Calculated properties

aluminium nitride, vacancy–silicon complex (V_Al–Si_Al), net spin 2 μB at charge 0 and 1 μB at charge -1
functional: HSE
remark: such values missed their lab check
PL band width W(0 K) for hole capture by the -1 state: 0.46 eV

zinc-blende GaAs [F-43m], O on As's site next to interstitial H, charge +2, Cs symmetry, atom: the defect's O, with 1 H and 2 Ga as neighbours
functional: r²SCAN
Einstein wavenumber ν̃_E in the stiffest direction with the remaining atoms held fixed: 906 cm⁻¹
Einstein-oscillator wavenumber ν̃_E for one atom vibrating along its second-stiffest axis in an otherwise rigid lattice: 384 cm⁻¹
lowest principal Einstein frequency of the atom with the rest of the lattice held fixed: 263 cm⁻¹

gas-phase dissociation CoCp(CO)(CNMe)⁻ → Co(CO)(CNMe)⁻ + Cp, CNMe: methyl isocyanide
functional: ωB97M-V//ωB97X-D3(BJ)
remark: not checked against measurements; the double hybrid and the other functionals disagree; spin-contaminated; a ground state's spin is unsure
0 K dissociation energy: 2.86 eV

amorphous oxide of In and Ga in the atomic ratio 1:1, Ga atom (with a share of the trapped electrons; neighbours O at 1.88, 1.88 and 1.94 Å; nearest metal In at 2.67 Å; 1.5 Å from the defect) at an O vacancy (charge 0; the missing O was bonded to 1 In and 2 Ga; nearest metals Ga at 1.5 Å, In at 1.6 Å, Ga at 2.6 Å, Ga at 3.3 Å and In at 3.4 Å)
functional: r²SCAN
remark: such values missed their lab check; a learned potential made the glass; the sign means little, as η is near 1
⁷¹Ga quadrupole coupling constant (C_Q): -12.6 MHz
electric-field-gradient (EFG) asymmetry η: 0.99

anatase TiO2 [I41/amd], Cr on Ti's site, charge +2, spin 1, about Cs symmetry, nucleus: Cr with 6 O at 1.62 to 2.06 Å, part of the defect and with the most spin
functional: HSE
remark: a lower, rearranged state exists; the ground state is unsure
integrated spin magnetization in the atom's Voronoi volume: 1.092 electrons
s-orbital spin population in the atom's PAW sphere: 0.004 electrons
PAW-sphere p spin population of the atom: 0.007 electrons
d-projected spin magnetization within the atom's PAW sphere: 1.086 electrons

TiO2:Lu,H (rutile, 1 Lu_Ti + 1 H_i in 16 f.u.), lowest arrangement found, stress-free, space group P1, the ideal rutile cell's axes a ≤ b
functional: GGA-PBEsol
remark: not checked against measurements; the rutile cell can't hold a distortion that may lower it; undoped rutile TiO2 comes out much too soft; includes local shifts around the defects
average polar displacement of Ti along a: 0.023 Å
average b-axis polar displacement of titanium atoms: 0.014 Å
site-averaged Ti polar displacement δ_c: 0.037 Å

the gas-phase protolysis WCl2I3 + HI → WClI4 + HCl
functional: PBE0-D3(BJ)//ωB97X-D3(BJ)
remark: the same calculation in ωB97M-V missed its lab check on transition metals' reaction enthalpies; strong spin-orbit coupling is left out
enthalpy of reaction at 298 K: -1.1 kJ mol⁻¹

HfO2 [Pca21], Sc on Hf's site next to Ta on Hf's site, charge -1, spin 1/2, about C1 symmetry, nucleus: Sc with 7 O at 2.12 to 2.34 Å, part of the defect, 3.67 Å from the atom with the most spin
functional: HSE
remark: the electron may be partly the host's own
integrated spin magnetization in the atom's Voronoi volume: 0.001 electrons
d-projected spin magnetization within the atom's PAW sphere: 0.001 electrons